## CuF6Ge (space group P21/c)
r2SCAN shifted to the HSE06 gap results
direct absorption onset at α = 1 μm⁻¹: 4.71 eV
calculated absorption edge offset above E_g: 0.10 eV
direct absorption onset at α = 10 μm⁻¹: 4.79 eV
α_direct at λ = 589 nm: 0.00 per μm
ideal solar cell efficiency η (thickness L = 0.5 μm, direct absorption): 0.0 %

## CdNp3O12Rb2 (space group C2/c)
DFT (r2SCAN) results
total spin magnetization with SOC: 0.93 μB per formula unit

## BaGaMgZn2 (space group Imm2)
DFT (r2SCAN) results
Ba 5d PDOS at E_F (states/eV/Ba atom): 0.93
Zn 3d PDOS at E_F (states/eV/Zn atom): 0.008
Ga 4s PDOS at E_F (states/eV/Ga atom): 0.044
Ga 4p PDOS at E_F (states/eV/Ga atom): 0.75

## AuCu2La (space group Cmcm)
DFT (r2SCAN) results
interband ε_2 at 3 eV: 11
interband ε_2 at 5 eV: 6.3

## Cd2Cl6Sr (space group P-31m)
r2SCAN+rVV10 results
E_f: -1.90 eV per atom

## Li5AlO4 (space group Pmmn)
DFT (r2SCAN) results
stiffness matrix element C44: 74.6 GPa
stiffness matrix element C55: 49.4 GPa
stiffness matrix element C66: 45.9 GPa

## Au3Ca2Cu (space group Fmmm)
DFT (r2SCAN) results
Ca 3d PDOS at E_F (states/eV/Ca atom): 0.24
Cu 3d PDOS at E_F (states/eV/Cu atom): 0.060
Au 5d PDOS at E_F (states/eV/Au atom): 0.040

## Ti3Nb2B6 (space group Cmmm)
DFT (r2SCAN) results
mean atomic volume: 10.3 Å^3/atom